Simulation summary

gaseous TaBr, name: tantalum monobromide; CCSD(T)//ωB97X-D3(BJ) (remark: not checked against measurements); vertical detachment energy of the anion 1.47 eV
gaseous WF3, name: tungsten trifluoride; r2SCAN-D4//ωB97X-D3(BJ) (remark: not checked against measurements); vertical detachment energy of the anion 1.20 eV
gaseous GeH2(PMe3), name: dihydrido(trimethylphosphine)germanium; ωB97M-V//ωB97X-D3(BJ) (remark: not checked against measurements; the ion is at best metastable); vertical detachment energy (VDE) of the anion as a loosely bound fragment complex 1.22 eV
gaseous ReH4, name: rhenium tetrahydride; B2GP-PLYP-D3(BJ)//ωB97X-D3(BJ) (remark: not checked against measurements; spin-contaminated); vertical detachment energy of the anion 3.09 eV
gaseous Zr(NMe2)2, name: bis(dimethylamido)zirconium; ωB97M-V//ωB97X-D3(BJ) (remark: not checked against measurements); vertical detachment energy of the anion 0.54 eV
gaseous Ti(OH), name: hydroxotitanium; CCSD(T)//ωB97X-D3(BJ) (remark: not checked against measurements); vertical detachment energy of the anion 0.95 eV
gaseous Co(O)H2, name: dihydridooxocobalt; r2SCAN-D4//ωB97X-D3(BJ) (remark: not checked against measurements; the double hybrid and the other functionals disagree; a ground state's spin is unsure); vertical detachment energy of the anion 2.15 eV
gaseous ZnEtI, name: ethyliodozinc; B2GP-PLYP-D3(BJ)//ωB97X-D3(BJ) (remark: not checked against measurements; probably a little low, as the bonds to iodine come out too short); vertical detachment energy of the anion 1.35 eV